Simulation summary

compound; space group; system; method; remark; result
SiC; F-43m, cubic; Si-site V at the (111) ISF, charge state +1; HSE06 on r2SCAN geometries (VASP); "not checked against measurements; uncertain by about 0.01 eV from the potential step across the fault"; "segregation energy (on the site nearest the fault plane, negative if bound, from the side of the polar fault on which the guest's energy is lower) 0.136 eV; segregation energy (on the lowest site near the fault, negative if bound, from the side of the polar fault on which the guest's energy is lower) 0.037 eV"
W; Im-3m, cubic; As_W at the unstable stacking fault along the 1/2[11-1] slip path on (112); PBEsol on r2SCAN geometries; not checked against measurements; segregation energy (on the site nearest the fault plane, negative if bound) -1.496 eV
Cu; Fm-3m, cubic; Os_Cu at the (111) extrinsic stacking fault; PBEsol on r2SCAN geometries; not checked against measurements; "segregation energy (on the site nearest the fault plane, negative if bound) 0.036 eV; segregation energy (on the lowest site near the fault, negative if bound) 0.015 eV"
ZnO; P6_3mc, hexagonal; Li interstitial at the (0001) I1 stacking fault, charge state +1; DFT (r2SCAN); not checked against measurements; segregation energy (on the lowest site in the fault, negative if bound, from the side of the polar fault on which the guest's energy is lower) -0.240 eV
Ag; Fm-3m; Se on Ag's site at the top of the slip by 1/6[11-2] on (111); DFT (r2SCAN); not checked against measurements; "segregation energy (on the site nearest the fault plane, negative if bound) -0.089 eV; change in the fault energy per 1% of sites (estimated for a dilute random solution) -3.5 mJ/m²"
Co/Si-terminated CoSi(100) slab with Ga substituted for one of its top-layer Si atoms; -; -; BEEF-vdW on rescaled rev-vdW-DF2 geometries; the same calculation in rev-vdW-DF2 missed its lab check on pure metals; segregation energy (from the like site 4.4 Å deep, negative if this site is favored) -0.53 eV
Ru; P6_3/mmc, hexagonal; Zr_Ru at the unstable stacking fault along the 1/3[1-100] slip path on (0001); DFT (r2SCAN); "not checked against measurements; the reference site may not be converged"; "segregation energy (on the site nearest the fault plane, negative if bound) -0.712 eV; change in the fault energy per 1% of sites (estimated for a dilute random solution) -36.1 mJ/m²"
AlAs; F-43m, cubic; H occupying an interstitial site at an APB on the (110) plane, after a lateral shift from the ideal structure, charge state +1; DFT (r2SCAN); not checked against measurements; segregation energy (on the lowest site in the fault, negative if bound) -1.566 eV